KNa4I5 (1 0 0) surface (Immm), 6.9 Å slab | HSE12 | electron affinity χ 2.04 eV
YHBr2 (R3m), neutral H monovacancy, 28-atom simulation cell, with respect to the elemental phases | SCAN+rVV10 | E_f 1.19 eV
Hg2Zn3Te5 (11-20) surface (R3m), 6.6 Å slab | r²SCAN | IP 5.33 eV
calcium selenite (P21/c), In substitutional on Se, substituted fraction x = 1/8 | r2SCAN+D4 | calculated largest spacing between adjacent energy levels near the Fermi level 2.933 eV | calculated occupied-unoccupied gap 1.128 eV